| Formula | Symmetry | Case | Theory | Energy to create one sulfur vacancy on a crystal facet [eV] |
|---|---|---|---|---|
| PbS3 | P2_1/m, monoclinic | - | r²SCAN+rVV10 | 0.11 |
| Bi3SbS6 | P2_1/m, monoclinic | element: S | r²SCAN+rVV10 | 1.62 |